First-principles data

According to RPBE, BeTe (F-43m) (in tension along [100], other stresses relaxed) (remark: past the first instability in r2SCAN) has a true stress σ at a tensile strain of 30% of 19.4 GPa, a true stress σ at a tensile strain of 32.5% of 20.3 GPa, a true stress σ at a tensile strain of 35% of 21.0 GPa, a true stress σ at a tensile strain of 37.5% of 21.6 GPa, a true stress σ at a tensile strain of 40% of 22.0 GPa and a true stress σ at a tensile strain of 42.5% of 22.2 GPa. At the RPBE level, Ru (Fm-3m) (under a constant hydrostatic tension of 2 GPa, in tension along [100], other stresses relaxed, stress and strain counted from the hydrostatic state) (remark: past the first instability in r2SCAN) shows a true stress σ at a tensile strain of 22.5% of 42.7 GPa, a true stress σ at a tensile strain of 25% of 42.4 GPa, a true stress σ at a tensile strain of 27.5% of 41.9 GPa and a true stress σ at a tensile strain of 30% of 41.3 GPa. According to DFT (PBEsol), ZrN (Fm-3m) (in uniaxial strain normal to (110), lateral lattice held) (remark: past the first instability in r2SCAN) has a true stress σ at a tensile strain of 36% of 49.4 GPa. At the RPBE level, CoSi2 (Fm-3m) (fluorite-type structure, in tension along [211], other stresses relaxed) (remark: past the first instability in r2SCAN) shows a true stress σ at a tensile strain of 22.5% of 26.1 GPa, a true stress σ at a tensile strain of 25% of 26.4 GPa, a true stress σ at a tensile strain of 26.2% of 26.1 GPa and a true stress σ at a tensile strain of 27.5% of 24.1 GPa. At the DFT (r2SCAN) level, Ni₃Al (Pm-3m) (L12 structure, in tension along [100], other stresses relaxed) (remark: past the first instability in PBEsol) shows a true stress σ at a tensile strain of 27.5% of 35.7 GPa, a true stress σ at a tensile strain of 30% of 36.2 GPa, a true stress σ at a tensile strain of 32.5% of 36.1 GPa and a true stress σ at a tensile strain of 35% of 35.4 GPa. According to DFT (PBEsol), LiTaO₃ (R3c) (LiNbO3-type structure, in tension along [10-11], other stresses relaxed) (remark: past the first instability in r2SCAN) has a true stress σ at a tensile strain of 10% of 12.2 GPa. According to RPBE, an ordered alloy formed by replacing 1 out of every 16 W atoms with Ge in W (Im-3m) (neutral W15Ge cell of symmetry Pm-3m, in tension along [100], other stresses relaxed) has a true stress σ at a tensile strain of 1% of 3.22 GPa, a true stress σ at a tensile strain of 2.5% of 7.65 GPa, a true stress σ at a tensile strain of 5% of 13.7 GPa, a true stress σ at a tensile strain of 7.5% of 18.2 GPa, a true stress σ at a tensile strain of 10% of 20.4 GPa and a true stress σ at a tensile strain of 12.5% of 21.6 GPa. At the DFT (r2SCAN) level, BAs (F-43m) (under a constant hydrostatic pressure of 8 GPa, in tension along [111], other stresses relaxed, stress and strain counted from the hydrostatic state) shows a true stress σ at a tensile strain of 1% of 3.82 GPa, a true stress σ at a tensile strain of 2.5% of 9.22 GPa, a true stress σ at a tensile strain of 5% of 17.4 GPa, a true stress σ at a tensile strain of 7.5% of 24.4 GPa, a true stress σ at a tensile strain of 10% of 30.1 GPa and a true stress σ at a tensile strain of 12.5% of 34.3 GPa. According to DFT (PBEsol), an ordered alloy with Cu on 1 of 16 Mo sites in Mo (Im-3m) (neutral Mo15Cu cell of symmetry Pm-3m, in tension along [100], other stresses relaxed) has a true stress σ at a tensile strain of 1% of 3.22 GPa, a true stress σ at a tensile strain of 2.5% of 7.68 GPa, a true stress σ at a tensile strain of 5% of 14.3 GPa, a true stress σ at a tensile strain of 7.5% of 19.5 GPa, a true stress σ at a tensile strain of 10% of 22.9 GPa and a true stress σ at a tensile strain of 11.2% of 23.7 GPa. According to RPBE, Ni₂Si (Pnma) (Co2Si-type structure, axes b < a < c, in tension along [100], other stresses relaxed) has a true stress σ at a tensile strain of 7.5% of 3.06 GPa and a true stress σ at a tensile strain of 10% of 2.38 GPa. According to DFT (PBEsol), CuZn (Pm-3m) (in tension along [100], other stresses relaxed) (remark: so low a stress is rough, and there may be a later peak) has a true stress σ at a tensile strain of 1% of 0.15 GPa, a true stress σ at a tensile strain of 2.5% of 0.47 GPa, a true stress σ at a tensile strain of 3.1% of 0.54 GPa, a true stress σ at a tensile strain of 3.8% of 0.56 GPa, a true stress σ at a tensile strain of 4.1% of 0.55 GPa and a true stress σ at a tensile strain of 4.4% of 0.54 GPa. At the DFT (r2SCAN) level, NbN (Fm-3m) (under a constant hydrostatic pressure of 8 GPa, in tension along [111], other stresses relaxed, stress and strain counted from the hydrostatic state) (remark: in r2SCAN the structure is unstable, or nearly so, even before it's strained) shows a true stress σ at a tensile strain of 25% of 60.2 GPa, a true stress σ at a tensile strain of 27.5% of 68.6 GPa, a true stress σ at a tensile strain of 30% of 76.1 GPa, a true stress σ at a tensile strain of 32.5% of 83.4 GPa, a true stress σ at a tensile strain of 35% of 90.2 GPa and a true stress σ at a tensile strain of 37.5% of 96.2 GPa.